Relaxed structures from a DFT study of Ni on In's site at the In core of the 90° Shockley partial in InP (F-43m)

They can include metastable forms and reference structures, such as a clean host or a free molecule. Learned potentials proposed many of the starting structures, and made any amorphous part.

The defect in the dipole's cell (In287NiP288, charge +3, net moment 2 μB), relaxed in r2SCAN:
576
Lattice="20.4103 -20.5032 0.021 22.9027 20.5032 -0.0398 0 0 16.707" pbc="T T T"
P 11.419 -10.685 0.015
In 28.283 -9.812 0.004
P 21.133 -7.26 0.003
P 28.305 -7.262 0.006
In 16.317 -6.373 0.002
In 23.543 -6.397 0.002
In 30.704 -6.423 0.025
P 30.781 -3.86 0.008
P 37.701 -3.923 -0.005
P 16.443 -3.806 0.007
P 23.681 -3.838 -0.003
In 18.9 -2.978 0.006
In 26.089 -2.96 -0.008
P 19.232 -0.435 0.015
In 21.669 0.438 -0.007
In 8.408 0.485 0.024
P 14.896 2.829 0.023
P 36.889 2.933 -0.013
P 22.032 2.98 -0.007
In 24.46 3.855 -0.013
P 31.88 6.347 0.034
P 17.396 6.38 0.004
P 24.584 6.411 -0.007
In 19.797 7.245 -0.007
In 34.306 7.232 -0.013
In 27.009 7.252 -0.004
P 12.66 9.814 -0.011
P 19.826 9.804 0.002
P 27.051 9.817 -0.011
In 15.056 10.648 0.033
In 22.224 10.673 -0.013
In 29.472 10.665 0
P 22.181 13.236 -0.021
P 29.452 13.238 -0.025
In 17.4 14.034 -0.007
In 24.584 14.085 -0.03
In 31.861 3.767 0.108
P 15.012 13.191 0.088
Ni 14.759 0.593 0.15
In 33.187 -3.083 0.287
P 33.937 -0.612 0.897
In 12.416 0.728 1.466
P 36.013 -0.627 1.735
In 12.655 -6.326 2.048
P 12.701 -3.731 1.976
In 15.187 -2.89 2.036
P 30.035 -0.499 2.003
P 15.444 -0.302 2.024
In 4.732 0.431 2.042
In 25.339 0.441 1.991
In 40.877 0.447 2.024
P 11.532 3.078 1.984
In 6.78 3.909 2.022
In 13.892 4.001 2.039
In 9.083 7.293 2.05
P 20.852 16.645 2.05
In 23.238 17.508 2.037
P 22.89 20.061 2.02
P 17.645 -17.508 2.079
In 20.051 -16.645 2.082
P 19.921 -14.092 2.086
P 27.104 -14.061 2.078
In 15.031 -13.273 2.092
In 22.322 -13.235 2.084
P 15.037 -10.691 2.09
P 22.289 -10.682 2.086
P 29.459 -10.677 2.09
In 31.867 -9.884 2.092
In 10.21 -9.802 2.107
In 17.459 -9.817 2.092
In 24.685 -9.817 2.087
P 31.848 -7.352 2.095
P 24.72 -7.266 2.087
P 10.225 -7.21 2.091
P 17.507 -7.244 2.094
In 19.939 -6.402 2.091
In 27.118 -6.417 2.087
P 5.221 -3.85 2.089
P 27.22 -3.862 2.076
P 20.077 -3.842 2.097
In 36.518 -3.14 2.098
In 7.65 -3.025 2.11
In 22.506 -2.973 2.08
In 29.617 -3.039 2.092
P 7.214 -0.464 2.057
P 22.883 -0.429 2.056
In 17.994 0.452 2.056
P 4.429 2.978 2.062
P 18.429 2.979 2.077
P 25.682 2.984 2.06
In 35.547 3.71 2.074
In 20.847 3.842 2.074
In 28.145 3.811 2.069
P 35.511 6.307 2.063
P 20.977 6.397 2.084
P 28.23 6.379 2.077
P 13.871 6.513 2.082
In 30.667 7.216 2.126
In 16.277 7.293 2.094
In 23.384 7.265 2.079
P 16.257 9.828 2.116
P 23.425 9.825 2.078
P 30.699 9.8 2.089
In 18.65 10.673 2.091
In 25.837 10.675 2.074
P 18.594 13.223 2.091
P 25.806 13.24 2.063
In 20.98 14.088 2.07
In 28.221 14.084 2.064
In 34.229 -6.529 2.223
P 33.032 2.877 2.246
P 34.167 -3.993 2.41
In 32.342 0.411 2.643
P 12.001 -0.346 3.922
P 39.59 -0.435 4.043
In 28.805 0.421 4.035
In 37.099 0.426 3.983
In 11.57 -2.901 4.119
P 3.595 -0.456 4.141
P 26.412 -0.441 4.125
In 1.166 0.435 4.136
In 21.668 0.437 4.139
P 36.863 2.968 4.141
In 24.469 3.844 4.147
In 39.301 3.837 4.121
In 10.4 3.906 4.093
P 10.281 6.442 4.13
In 24.581 14.083 4.15
P 24.452 16.644 4.131
In 19.648 17.527 4.126
P 21.252 -17.519 4.17
In 23.638 -16.648 4.169
P 16.283 -14.106 4.174
P 23.516 -14.102 4.174
In 18.699 -13.242 4.172
In 25.899 -13.233 4.171
P 11.421 -10.698 4.188
P 18.676 -10.681 4.173
P 25.859 -10.691 4.176
In 28.254 -9.858 4.174
In 13.833 -9.786 4.17
In 21.09 -9.827 4.174
P 21.135 -7.27 4.173
P 28.249 -7.323 4.177
P 13.859 -7.194 4.154
In 30.662 -6.585 4.188
In 23.541 -6.403 4.172
In 9.017 -6.319 4.184
In 16.298 -6.341 4.166
P 30.638 -4.066 4.165
P 37.712 -3.899 4.199
P 16.384 -3.756 4.158
P 23.673 -3.848 4.166
P 9.043 -3.702 4.176
In 3.95 -3.013 4.169
In 18.866 -2.962 4.167
In 26.08 -2.988 4.161
P 19.184 -0.413 4.161
In 7.894 0.649 4.17
P 29.343 2.938 4.179
P 14.897 3.002 4.163
P 22.038 2.979 4.154
P 7.973 3.132 4.151
In 17.31 3.844 4.182
P 31.875 6.338 4.237
P 17.404 6.399 4.189
P 24.594 6.406 4.159
In 34.308 7.215 4.158
In 12.67 7.303 4.172
In 19.805 7.254 4.177
In 27.018 7.259 4.161
P 12.647 9.835 4.177
P 19.83 9.809 4.177
P 27.067 9.83 4.159
In 15.059 10.626 4.212
In 22.227 10.675 4.168
In 29.49 10.693 4.169
P 22.18 13.234 4.159
P 29.495 13.28 4.15
In 17.401 14.05 4.185
In 14.553 0.45 4.288
In 31.843 3.759 4.328
P 15.031 13.162 4.264
In 32.922 -3.118 4.489
P 32.239 -0.632 5.126
P 30.157 -0.633 5.946
P 36.133 -0.499 6.129
In 40.838 0.436 6.135
In 11.378 0.663 6.112
P 17.515 -7.236 6.243
P 20.078 -3.838 6.243
In 29.578 -3.127 6.24
In 7.64 -3.018 6.239
In 22.507 -2.973 6.25
P 22.864 -0.428 6.227
In 4.697 0.435 6.246
In 25.295 0.455 6.228
P 4.422 2.984 6.236
P 25.659 2.995 6.245
In 28.107 3.84 6.237
P 35.561 6.395 6.248
In 9.086 7.291 6.219
In 25.845 10.671 6.248
P 25.807 13.237 6.237
In 20.981 14.098 6.243
In 28.22 14.079 6.234
P 20.847 16.657 6.218
In 23.234 17.518 6.216
P 22.882 20.071 6.174
P 17.62 -17.516 6.253
In 20.033 -16.654 6.256
P 19.91 -14.098 6.264
P 27.103 -14.052 6.266
In 15.075 -13.23 6.264
In 22.313 -13.243 6.265
P 15.054 -10.66 6.255
P 22.279 -10.688 6.266
P 29.462 -10.675 6.258
In 31.863 -9.859 6.291
In 10.214 -9.806 6.276
In 17.475 -9.803 6.255
In 24.676 -9.825 6.263
P 24.705 -7.274 6.265
P 31.849 -7.326 6.3
P 10.229 -7.213 6.272
In 19.944 -6.397 6.255
In 27.106 -6.443 6.267
In 12.663 -6.334 6.26
P 5.216 -3.855 6.252
P 27.182 -3.892 6.262
P 12.725 -3.732 6.262
In 36.513 -3.046 6.271
In 15.232 -2.929 6.304
P 7.152 -0.46 6.274
In 18.064 0.444 6.301
P 18.471 2.98 6.267
P 11.481 3.144 6.256
In 20.884 3.844 6.252
In 35.644 3.835 6.273
In 6.77 3.92 6.271
In 13.907 3.955 6.278
P 20.995 6.402 6.261
P 28.219 6.401 6.257
P 13.85 6.48 6.262
In 30.654 7.241 6.301
In 16.259 7.285 6.28
In 23.402 7.264 6.251
P 16.252 9.823 6.302
P 23.434 9.825 6.254
P 30.695 9.817 6.264
In 18.649 10.665 6.265
P 18.602 13.212 6.264
In 34.242 -6.518 6.367
P 15.582 -0.38 6.44
P 33.221 2.936 6.426
P 34.194 -3.977 6.482
In 33.846 0.46 6.813
P 10.555 -0.509 8.164
P 26.593 -0.427 8.247
In 29.094 0.432 8.185
In 37.374 0.402 8.163
P 21.248 -17.52 8.342
In 23.635 -16.649 8.348
P 23.526 -14.096 8.35
In 13.84 -9.815 8.35
In 28.283 -9.808 8.344
P 13.888 -7.237 8.328
In 16.33 -6.403 8.35
P 37.703 -3.919 8.349
P 16.468 -3.844 8.346
P 23.674 -3.831 8.343
In 3.975 -3.002 8.35
In 11.301 -3.011 8.288
In 18.918 -2.987 8.349
In 26.084 -2.957 8.34
P 19.302 -0.447 8.337
P 39.771 -0.449 8.271
In 1.154 0.432 8.32
In 21.722 0.441 8.326
P 36.892 2.934 8.341
P 7.96 3.028 8.331
P 22.055 2.986 8.344
P 29.374 2.97 8.305
In 24.476 3.859 8.339
In 39.306 3.851 8.318
P 24.591 6.414 8.346
P 10.268 6.501 8.32
In 34.305 7.229 8.34
In 27.014 7.252 8.35
P 12.657 9.828 8.35
P 27.05 9.816 8.343
In 22.244 10.696 8.342
P 29.44 13.227 8.332
P 22.19 13.255 8.334
In 17.402 14.039 8.348
In 24.594 14.098 8.326
P 24.469 16.66 8.305
In 19.651 17.498 8.316
P 16.288 -14.093 8.357
In 18.703 -13.229 8.355
In 25.903 -13.196 8.35
P 11.418 -10.689 8.37
P 18.671 -10.665 8.353
P 25.882 -10.653 8.35
In 21.087 -9.816 8.353
P 21.128 -7.255 8.351
P 28.305 -7.259 8.354
In 8.952 -6.418 8.364
In 23.539 -6.392 8.351
In 30.706 -6.425 8.38
P 30.782 -3.861 8.363
P 8.867 -3.848 8.358
P 3.612 -0.446 8.362
In 8.213 0.491 8.389
P 15.025 3.122 8.374
In 17.406 3.923 8.367
In 10.299 3.983 8.352
P 31.878 6.345 8.386
P 17.448 6.459 8.366
In 12.675 7.302 8.354
In 19.844 7.294 8.353
P 19.847 9.842 8.357
In 15.056 10.654 8.392
In 29.47 10.658 8.355
P 15.013 13.196 8.444
In 31.858 3.766 8.459
In 33.187 -3.083 8.64
In 14.553 0.622 8.591
P 33.936 -0.612 9.25
In 12.066 0.638 9.867
P 36.012 -0.626 10.088
P 12.758 -3.742 10.316
In 25.354 0.444 10.344
P 17.65 -17.506 10.434
In 20.056 -16.643 10.438
P 19.923 -14.089 10.439
P 27.098 -14.053 10.43
In 15.031 -13.274 10.446
In 22.325 -13.234 10.44
P 15.038 -10.692 10.443
P 22.288 -10.679 10.438
P 29.453 -10.648 10.439
In 17.461 -9.819 10.449
In 24.686 -9.814 10.441
P 24.715 -7.261 10.438
P 10.236 -7.207 10.448
In 19.938 -6.403 10.445
In 27.116 -6.415 10.437
In 12.675 -6.334 10.395
P 27.214 -3.858 10.427
P 5.231 -3.835 10.448
In 22.51 -2.968 10.434
In 29.613 -3.037 10.444
In 15.286 -2.946 10.426
P 30.026 -0.496 10.354
P 22.903 -0.425 10.41
In 40.888 0.45 10.379
P 4.41 2.978 10.417
P 25.689 2.988 10.418
P 11.451 3.071 10.389
In 35.547 3.709 10.427
In 28.15 3.814 10.424
In 6.754 3.913 10.397
In 20.902 3.857 10.443
In 13.815 3.988 10.423
P 35.51 6.307 10.417
P 21.003 6.412 10.442
P 28.234 6.382 10.433
In 9.065 7.329 10.4
In 23.405 7.278 10.438
P 23.436 9.837 10.433
P 30.703 9.802 10.444
In 18.649 10.677 10.447
In 25.847 10.685 10.431
P 18.596 13.227 10.446
P 25.814 13.251 10.418
In 20.983 14.092 10.426
In 28.228 14.099 10.423
P 20.855 16.65 10.405
In 23.241 17.513 10.394
P 22.906 20.067 10.379
In 31.869 -9.881 10.458
In 10.214 -9.799 10.463
P 31.85 -7.348 10.453
P 17.507 -7.247 10.459
P 20.082 -3.841 10.45
In 36.518 -3.137 10.453
In 7.651 -2.97 10.473
P 7.256 -0.411 10.55
P 15.858 -0.446 10.507
In 4.788 0.438 10.459
In 18.247 0.434 10.469
P 18.505 2.985 10.45
P 13.855 6.507 10.452
In 30.671 7.218 10.48
In 16.266 7.29 10.455
P 16.255 9.829 10.473
In 34.231 -6.525 10.58
P 33.03 2.878 10.598
P 34.168 -3.99 10.765
In 32.337 0.412 10.993
P 12.25 -0.444 12.22
In 37.099 0.427 12.335
P 39.589 -0.435 12.391
In 28.804 0.423 12.393
P 21.255 -17.518 12.529
In 23.644 -16.65 12.535
P 16.284 -14.104 12.528
P 23.519 -14.102 12.531
In 18.701 -13.241 12.527
In 25.904 -13.234 12.532
P 11.423 -10.697 12.543
P 18.677 -10.679 12.531
P 25.858 -10.69 12.53
In 13.836 -9.787 12.525
In 21.091 -9.825 12.529
In 28.249 -9.848 12.531
P 21.133 -7.267 12.531
P 28.246 -7.314 12.531
P 13.866 -7.198 12.511
In 30.66 -6.58 12.543
In 16.307 -6.352 12.549
In 23.54 -6.401 12.528
In 9.026 -6.298 12.535
P 30.635 -4.061 12.518
P 23.67 -3.844 12.524
P 9.057 -3.681 12.528
In 3.953 -3.004 12.526
In 18.889 -2.965 12.536
In 26.079 -2.986 12.517
In 11.605 -2.939 12.46
P 3.61 -0.449 12.528
P 26.41 -0.438 12.488
In 1.181 0.438 12.502
In 21.752 0.437 12.535
P 29.344 2.94 12.536
P 14.919 2.984 12.486
P 22.065 2.984 12.53
P 36.864 2.969 12.494
P 7.93 3.115 12.496
In 17.318 3.844 12.525
In 39.303 3.839 12.474
In 24.488 3.851 12.512
In 10.296 4.008 12.452
P 17.408 6.398 12.539
P 24.605 6.413 12.52
P 10.268 6.525 12.483
In 34.308 7.216 12.512
In 19.807 7.257 12.527
In 27.026 7.266 12.518
P 12.653 9.833 12.542
P 19.831 9.811 12.53
P 27.074 9.837 12.515
In 22.228 10.677 12.522
In 29.496 10.702 12.523
P 22.183 13.236 12.513
P 29.505 13.289 12.503
In 17.402 14.051 12.54
In 24.583 14.087 12.505
P 24.456 16.647 12.486
In 19.648 17.528 12.48
P 37.713 -3.898 12.553
P 16.414 -3.778 12.574
P 19.313 -0.432 12.597
In 14.705 0.424 12.597
In 8.329 0.612 12.645
P 31.876 6.339 12.592
In 12.68 7.299 12.55
In 15.061 10.63 12.57
P 15.033 13.165 12.62
In 31.843 3.759 12.682
In 32.921 -3.116 12.842
P 32.238 -0.63 13.478
In 11.058 0.655 14.126
P 30.158 -0.631 14.301
P 36.132 -0.499 14.48
In 40.829 0.436 14.485
P 11.431 3.114 14.525
P 22.867 20.066 14.52
P 17.62 -17.515 14.608
In 20.033 -16.654 14.612
P 19.91 -14.099 14.619
P 27.105 -14.06 14.628
In 15.075 -13.227 14.619
In 22.314 -13.243 14.619
P 15.054 -10.657 14.613
P 22.28 -10.688 14.621
P 29.457 -10.657 14.62
In 31.863 -9.855 14.646
In 10.216 -9.798 14.629
In 17.476 -9.806 14.619
In 24.678 -9.825 14.619
P 24.705 -7.275 14.619
P 10.238 -7.204 14.62
P 17.519 -7.241 14.621
In 19.947 -6.398 14.62
In 27.106 -6.444 14.625
In 12.674 -6.322 14.615
P 27.182 -3.893 14.617
P 5.228 -3.85 14.602
P 20.083 -3.841 14.62
P 12.752 -3.73 14.619
In 29.577 -3.124 14.593
In 7.644 -2.977 14.595
In 22.51 -2.976 14.616
In 36.512 -3.045 14.624
P 22.889 -0.433 14.636
In 4.755 0.439 14.618
In 18.026 0.428 14.649
In 25.311 0.454 14.608
P 4.431 2.983 14.602
P 18.45 2.965 14.618
P 25.667 2.996 14.611
In 13.875 3.825 14.628
In 20.86 3.839 14.61
In 28.113 3.843 14.597
In 35.644 3.835 14.626
In 6.787 3.905 14.619
P 13.848 6.385 14.618
P 20.987 6.396 14.613
P 28.223 6.403 14.614
P 35.562 6.396 14.602
In 9.076 7.312 14.587
In 16.235 7.254 14.629
In 23.394 7.262 14.606
P 23.431 9.823 14.607
P 30.699 9.822 14.618
In 18.64 10.648 14.62
In 25.844 10.672 14.602
P 18.597 13.199 14.618
P 25.811 13.238 14.59
In 20.976 14.09 14.597
In 28.226 14.086 14.585
P 20.843 16.65 14.572
In 23.23 17.514 14.569
P 31.848 -7.322 14.654
In 34.241 -6.515 14.721
In 15.237 -2.827 14.675
P 7.193 -0.434 14.678
In 30.657 7.246 14.657
P 16.244 9.798 14.654
P 34.193 -3.975 14.836
P 33.222 2.936 14.779
P 15.526 -0.263 14.892
In 33.846 0.461 15.166
P 10.853 -0.397 16.46
In 29.102 0.432 16.545
In 37.371 0.401 16.515
In 11.321 -2.951 16.619
P 39.765 -0.452 16.622
P 26.607 -0.432 16.618
In 10.333 3.966 16.643
P 21.25 -17.518 16.698
In 23.639 -16.649 16.701
P 16.286 -14.094 16.71
P 23.526 -14.097 16.706
In 18.702 -13.233 16.71
In 25.905 -13.2 16.703
P 18.674 -10.671 16.711
P 25.883 -10.657 16.707
In 13.84 -9.805 16.707
In 21.088 -9.819 16.708
P 13.883 -7.226 16.692
In 8.967 -6.398 16.706
P 8.893 -3.821 16.696
In 3.97 -3.014 16.693
P 3.571 -0.463 16.681
In 1.127 0.432 16.664
P 7.997 3.011 16.685
P 29.379 2.97 16.663
In 17.258 3.823 16.69
In 39.302 3.851 16.671
P 10.279 6.487 16.668
In 12.686 7.285 16.683
P 24.463 16.648 16.657
In 19.648 17.495 16.668
